{"compound": "C2Ge6PbSi7", "space_group": "Imm2, orthorhombic", "system": "+0.8% uniaxial strain along [001]", "method": "r²SCAN", "density of electronic states g(E) within roughly 0.4 eV on either side of the Fermi level [states/eV per atom]": 0.191, "strain energy Es [meV atom⁻¹]": 0.310, "σ_uniaxial (tensile > 0) [GPa]": 0.729}
{"compound": "Al2Co3InIr3Sc3", "space_group": "Imm2, orthorhombic", "method": "vdW-DF3-opt1", "density of electronic states g(E) within roughly 0.4 eV on either side of the Fermi level [states/eV per atom]": 0.375}